With PBE0-D3(BJ), we obtain for the gas-phase reaction TeH(iBu) → TeH + iBu (remark: spin-orbit coupling is treated only roughly) a bond dissociation enthalpy (BDE) at 298 K of 214.1 kJ/mol and a ΔS(298 K, 1 bar) for the reaction of 158 J/(mol K). With ωB97M-V//PBE0-D3(BJ), we obtain for the gas-phase reaction Ir(hfac)3 → Ir(hfac)2 + hfac (hfac: hexafluoroacetylacetonato) (remark: not checked against measurements) a bond dissociation enthalpy (BDE) at 298 K of 336.3 kJ/mol, a ΔG (298 K, 1 bar) of 263 kJ/mol, a ΔG (500 K, 1 bar) of 212 kJ/mol and a ΔG (700 K, 1 bar) of 161 kJ/mol.